Simulation summary

Pt3 cluster adsorbed on clean TaC(100), unreacted with the surface | RPBE (remark: the same calculation in r2SCAN+rVV10 missed its lab check) | energy of the heaped or upright form less the flat-lying form: 0.11 eV